DFT results

Within r2SCAN, the copper aluminum chromium selenide CuAlCr4Se8 [F-43m] is found to have an effective density of states in the valence band at 300 K of 2.6e+20 cm^-3, an energy separation to the next valence band of the same spin of 0.00 eV and an E_VBM − E_VBM(opposite spin) of 0.00 eV.
Within r2SCAN+U, BaYFe4O7 [P21] is found to have an effective density of states in the valence band at 300 K of 1.4e+21 cm^-3, an energy separation to the next valence band of the same spin of 0.00 eV and an E_VBM − E_VBM(opposite spin) of 0.08 eV.
the potassium copper manganese chloride KCuMnCl6 [C2] was studied in r2SCAN+U+rVV10, where its effective density of states in the valence band at 300 K equals 7.8e+20 cm^-3, its energy separation to the next valence band of the same spin equals 0.02 eV and its E_VBM − E_VBM(opposite spin) equals 0.05 eV.
CsCrP2OS6 [C2] was studied in r2SCAN+rVV10, where its effective density of states in the valence band at 300 K equals 7.8e+19 cm^-3, its energy separation to the next valence band of the same spin equals 0.17 eV and its E_VBM − E_VBM(opposite spin) equals 0.13 eV.